Task: estimate the r²SCAN+rVV10 result for Ba2SnSe2S2 [P21/m].
Answer: rms displacement at 298 K (Se, a) 0.134 Å, rms displacement at 298 K (Se, b) 0.187 Å, rms displacement at 298 K (Se, c) 0.111 Å, rms displacement at 298 K (S, a) 0.123 Å, rms displacement at 298 K (S, b) 0.106 Å and rms displacement at 298 K (S, c) 0.126 Å

Task: estimate the r²SCAN+U result for Sr2Mn3(HPO4)2(PO4)2 [P21/c].
Answer: rms displacement at 298 K (Sr, a) 0.096 Å, rms displacement at 298 K (Sr, b) 0.102 Å, rms displacement at 298 K (Sr, c) 0.099 Å, rms displacement at 298 K (Mn, a) 0.098 Å, rms displacement at 298 K (Mn, b) 0.088 Å and rms displacement at 298 K (Mn, c) 0.092 Å